DFT results

At the r2SCAN meta-GGA level, a Ti atom (bonded to 3 O at 1.85 to 2.14 Å and 4 N at 2.20 to 2.42 Å; 0.6 Å outside the electrode's outer plane) in a stack of m-HfO₂(010) with TiN(001) top and bottom electrodes and 7.5 additional O atoms per nm² (remark: one small model of the interface) shows a Bader charge of Ti (ground state) of 2.16 e. According to r2SCAN meta-GGA, N on O's site next to interstitial H in anatase TiO2 (I41/amd) (charge 0, atom: Ti with 5 O at 1.89 to 2.01 Å, 1 N at 2.00 Å and 1 H at 2.38 Å, 2.0 Å from the defect) has a Bader charge of Ti (ground state) of 2.29 e and a change in the Bader charge of Ti (from the perfect crystal) of -0.04 e. At the r2SCAN on r2SCAN+rVV10 geometries level, a surface Ti atom (bonded to 7 Si, and to N of the adsorbate; 0.2 Å above the adsorbate-free surface's top heavy atom; one of 2 alike) beside reacted Sn(NMe2)4 (split into C2H6NSn (on Si and Ti), 2 × C2H6N (on Ti) and C2H6N (on Si)) on bare C54-TiSi2(001) (coverage 0.64 per nm²) (remark: the thin slab distorts; the surface is metastable, as it has a lower form; other products may be lower) shows a Bader charge of Ti (ground state) of 1.42 e, a Bader charge of Ti (with the core hole, counting its charge) of 1.01 e and a range of the initial-state Ti 2p3/2 shifts over the like atoms (highest less lowest) of 0.07 eV. At the r2SCAN on r2SCAN+rVV10 geometries level, a surface Ti atom (bonded to 3 O, and to 2 O of the adsorbate; 0.6 Å above the adsorbate-free surface's top heavy atom) beside reacted O2 (turned into HO2 (with H from the slab, on Ti)) on TiN(111), with a full layer of O in the places of the next N, and H on one O in three (coverage 1.08 per nm²) (remark: an idealized termination; other products may be lower) shows a Bader charge of Ti (ground state) of 2.20 e and a Bader charge of Ti (with the core hole, counting its charge) of 1.85 e. According to r2SCAN on r2SCAN+rVV10 geometries, a Ti atom (bonded to 4 N, and to N of the surface) of intact adsorbed Ti(NMe2)4 on amorphous Si₃N₄ with areal densities of 4.3 × 10¹⁴ NH₂/cm² and 4.3 × 10¹⁴ NH/cm² (at a coverage of 0.86/nm²) (remark: one small patch, and a learned potential made the glass; the surface is metastable, as it has a lower form; partly dissociated, with a bond stretched by over 18%; a bond of the surface opens) has a Bader charge of Ti (ground state) of 2.02 e. At the r2SCAN meta-GGA level, vacancy-assisted Ti migration in hexagonal Ru (P6₃/mmc) (substitutional on the Ru site, paired with V_Ru) shows a Bader charge of Ti (at the transition state) of 1.39 e, a magnetic moment of Ti (at the transition state) of 0.0 μB, a relaxation volume (at the transition state) of -0.5 Å³ and a shortest Ti-Ru distance (at the transition state) of 2.36 Å. At the r2SCAN+rVV10 level, Ti adatom on a free-standing 1H-MoTe₂ monolayer with a V_Te2 column vacancy (top and bottom Te of the same column missing) (at its adsorption site) shows a Bader charge of Ti of 1.06 e, a Hirshfeld moment of Ti of 0.00 μB, a net spin moment of 0 μB and a shortest Ti-Mo distance of 2.51 Å. At the r2SCAN meta-GGA level, TiAl (P4/mmm) (L10 structure) shows a Bader charge of Ti (on the site beside 4 Ti and 8 Al) of 0.74 e and a Bader charge of Al (on the site beside 4 Al and 8 Ti) of -0.74 e. At the r2SCAN+rVV10 level, one Ti atom on free-standing pristine monolayer 1H-MoSe2 (where it lands) shows a Bader charge of Ti of 1.03 e, a Hirshfeld moment of Ti of 2.26 μB, a net spin moment of 4 μB, a shortest Ti-Se distance of 2.48 Å and a shortest Ti-Mo distance of 3.16 Å. According to r2SCAN on r2SCAN+rVV10 geometries, a Ti atom (bonded to 4 Br, and to 2 O of the surface) of intact adsorbed TiBr4 on a-Al₂O₃ functionalized with OH at 7.2 groups/nm² (at a coverage of 0.90/nm²) (remark: one small patch, and a learned potential made the glass; the surface is metastable, as it has a lower form; partly dissociated, with a bond stretched by over 18%; a bond of the surface opens) has a Bader charge of Ti (ground state) of 2.05 e. At the r2SCAN meta-GGA level, a Ti atom (bonded to 1 F at 1.98 Å and 5 N at 2.03 to 2.22 Å; bonded to the added F; in the electrode's outer plane against the amorphous HfO2) at interstitial F (1.8 Å into the amorphous HfO2 from the electrode's outer plane) in a stack of TiN(001)/a-HfO₂/a-SiO₂/TiN(001) with 1.7 nm⁻² of excess O (remark: one small model of the interface; includes a wider rearrangement of the stack) shows a Bader charge of Ti (ground state) of 1.94 e.